Calculations on the reaction OH* + triazole → C2H2N3* + H2O (triazole = 1,2,4-triazole) on SiOCH, modeled as methylated amorphous SiO2 with 2.8 Si-CH3 and 1.4 OH per nm² (A = 1.45 nm², P = 10 Pa) with transition-state theory on optB88-vdW//r2SCAN+rVV10 (remark: r2SCAN+rVV10 missed its lab check on sticking probabilities; one patch of a glass that a learned potential made; the slab may have a lower form) yield an activation energy of the reaction from the adsorbed state, from the local Arrhenius slope at 250 °C of 1.50 eV, a common logarithm of the forward reaction rate coefficient (per second, from the adsorbed state) at 250 °C of -2.3, a log10 of the reverse rate constant in s⁻¹ at 250 °C of 8.6 and a log10 of the fraction of impinging molecules that react at 250 °C of -9.9.